{"compound": "aqueous cleavage of the Sn-O bond of Sn(CH3)(OH)2-OSn(OH)2CH3 (a cluster model of a tin-oxo resist) by Cl⁻", "system": "1 M etchant, 3 more waters treated explicitly, bond from the metal to the incoming group forms first", "method": "PBE0-D3(BJ)/SMD//B3LYP-D4", "remark": "this method missed its lab check; in ωB97M-V/SMD it lies below a neighboring minimum, so is no barrier from that side; includes the metal's uptake of water; the metal may hold too few waters; forms with a further bridge, which can be much lower, were left out", "Gibbs free energy change at 25 °C from the separated reactants to transition state 1 (Sn-Cl bond-forming step) [kJ/mol]": 12.5}
{"compound": "polar orthorhombic (Pca2_1) HfO2, Ce on 12.5% of cation sites, dopants filling adjacent cation planes in turn, planes normal to the polar phase's c axis", "system": "stress-free Hf28Ce4O64 cell, monodomain, 1 = long axis, 3 = polarization direction with fluorite as the nonpolar reference", "method": "LDA", "remark": "not checked against measurements", "second-order elastic constant C44 [GPa]": 90, "second-order elastic constant C55 [GPa]": 86, "second-order elastic constant C66 [GPa]": 127}
{"compound": "single H trapped at an O vacancy in amorphous In–Ga–O with an In:Ga cation ratio of 1:5", "system": "q = -1, H–Ga = 1.54 and 1.93 Å, nearest O at 2.29 Å from H", "method": "r²SCAN", "remark": "a learned potential made the glass; this method's wavenumbers just missed their lab check", "highest-frequency H vibrational mode (harmonic) [1/cm]": 2064, "H Bader charge [e]": -0.42}
{"compound": "thiophene adsorbed on bare RuAl(110)", "system": "coverage 1.00 per nm², reacted: its S on 1 Al and 2 Ru, 1 of its C on 1 Al and 2 Ru, 1 of its C on 1 Ru, 2 of its C on 1 Al and 1 Ru, rearranged, and in the adsorbate 1 S-C bond opened", "method": "r2SCAN+rVV10", "remark": "this method missed its lab check; other products may be lower", "ΔE_ads, reactive, from the gas phase (exothermic < 0) [eV]": -3.01}
{"compound": "β-gallium sesquioxide", "system": "N-H pair (N_{O}–H_{i}), energetically preferred configuration in each charge state", "method": "HSE06", "remark": "not checked against measurements", "lowest eigenvalue of the elastic dipole tensor in charge state 0 (positive for lattice expansion) [eV]": 2.1, "intermediate principal elastic dipole component, charge 0 (sign convention: positive = expansive) [eV]": 4.1, "highest principal component of the elastic dipole tensor, P_max (charge state 0, positive for expansion of the host) [eV]": 5.1}
{"compound": "a 4-atom Cu cluster on bare TiN(100)", "system": "unreacted with the surface", "method": "PBEsol", "remark": "the same calculation in r2SCAN+rVV10 missed its lab check", "energy of the heaped or upright form less the flat-lying form [eV]": -0.12}
{"compound": "amorphous Si3N4 with 4.3 NH2 and 4.3 NH per nm²", "system": "reaction NH2* + CF3COOH → O2CCF3* + NH3, 1.16 nm² cell", "method": "ωB97M-V//r2SCAN+rVV10", "remark": "r2SCAN+rVV10 missed its lab check on barriers; its edge-sharing tetrahedra may be unusually reactive; one patch of a glass that a learned potential made; the slab has a lower form", "transition-state energy relative to the adsorbed state [eV]": 0.53, "transition-state energy relative to the separated reactants [eV]": -0.39, "largest local barrier along the path, from an on-path minimum [eV]": 0.68}
{"compound": "As dangling bond (backed by one Al, one Ga and one In) near the interface of Al2O3 on As-terminated In0.5Ga0.5As(001)", "system": "1.1 Å into the In0.5Ga0.5As from interface 1, the upper As-terminated (001) face of In0.5Ga0.5As against Al2O3, total charge -1, reaction: As-H + H in a bond of the channel → bare As + H2", "method": "r²SCAN", "remark": "one path at one site in one model; the bonds that change differ from those named; the H2 is bound to the site; not checked against measurements", "energy of the initial state relative to the neutral dangling bond alone, H2 in the gas and an electron at the conduction edge of In0.5Ga0.5As [eV]": -0.53, "energy of the transition state relative to the neutral dangling bond alone, H2 in the gas and an electron at the conduction edge of In0.5Ga0.5As [eV]": 0.69}
{"compound": "antipolar orthorhombic (Pbca) ZrO2 with Si on 12.5% of the cation sites, with the dopants filling adjacent cation planes in turn, normal to the polar phase's c axis", "system": "no applied stress or strain, modeled with a Zr28Si4O64 cell", "method": "LDA", "remark": "not checked against measurements; the monoclinic phase is strongly distorted", "relative energy with respect to the monoclinic phase [meV per formula unit]": 61.7}
{"compound": "polar orthorhombic (Pca21) ZrO2 with Ce on 6.25% of the cation sites", "system": "(111) film at -2% biaxial strain, one quasi-random Zr30Ce2O64 cell, uniform polarization reversal with oxygen crossing the cation planes, through Pbcm", "method": "r2SCAN+rVV10", "mean anion displacement relative to the cations [angstrom]": 0.683, "path-averaged Z* per anion [e]": -2.03}
{"compound": "O interstitial in amorphous In-Ga-Zn-O (In:Ga:Zn = 1:2:1)", "system": "where, in charge state 0, a peroxide bond joins an O lying 2.03 Å from Zn and 2.17 Å from In to an O lying 2.18, 2.25 and 2.52 Å from three In atoms", "method": "HSE06", "remark": "a learned potential made the glass; not checked against measurements, and a related check on crystals missed; a single hole may be bound too weakly; one site in one model", "defect correlation energy U_eff [eV]": -0.50}
{"compound": "scission of SiCl2* into SiCl* and Cl* on the (011) face of PtSi terminated by Si (axes b < a < c)", "method": "optB88-vdW//rev-vdW-DF2", "remark": "the same calculation in rev-vdW-DF2 missed its lab check", "energy barrier for the surface reaction from the adsorbed initial state [eV]": 0.42, "transition-state energy referenced to the vapour-phase reactant [eV]": -1.69}